Crystal, Space group, Case, Functional, Remark, Result, observed
Cd2MgCl6, P-31m, -, DFT-LDA, -, computed band-gap energy 3.4 eV, -
WMoO6, Pmc21, "sheet, 2 layers", rVV10, doubtful, IP 8.9 eV, -
Mg2AsCl (11-20) surface, R3m, 4.4 Å film, RPBE, doubtful: it includes the strain energy of another functional's geometry, surface energy σ 0.3 J m-2, -
SnNbHfS6, P3m1, "phosphorus-for-sulfur substitution (site 5 of 6), 1 in 24", DFT (PBE), -, density of states within about 0.4 eV of the Fermi energy 0.224 states/eV per atom, -
TiHfGe2 (010) surface, Amm2, 7.5 Å film, DFT (PBEsol), doubtful: it includes the strain energy of another functional's geometry, surface energy σ 1.8 J m-2, -
Ti3HfO8, Cmmm, "neutral oxygen monovacancy (site 3 of 3), 24-atom cell, from the pure elements", DFT (PBEsol), -, energy of formation 4.8 eV, -
Pt4MoV (100) surface, C2/m, 4.2 Å film, DFT (PBE), -, surface energy σ 2.3 J m-2, -
TiAl2MgO6, P-3m1, "neutral magnesium monovacancy, 40-atom cell, from the pure elements", DFT (PBEsol), -, energy of formation 9.5 eV, -
C40 VSi2, P6422, -, DFT (PBEsol), -, lattice parameter a 4.537 Å; unit-cell edge length c 6.334 Å; crystallographic density Dx 4.726 g/cc; avg. NN distance rNN 2.477 Å; minimum distance between any two atoms 2.470 Å, "a = 4.57, c = 6.37 Å (C40), density = 4.7 g/cm³ (hexagonal)"
Cu3Ni, Pm-3m, "(111) surface, 4.1 Å film", WC, doubtful, density of states within about 0.2 eV of the Fermi energy 0.675 states/eV per atom, -
6H-SiC, P63mc, "As substituting for C (site 2 of 3), 16.7% As", GFN1-xTB (tight binding), -, computed E_LUMO − E_HOMO 0.000 eV, -
GeSi2N4, Pm, -, DFT (PBEsol), -, computed largest gap near EF 3.662 eV; computed E_LUMO − E_HOMO 3.662 eV, -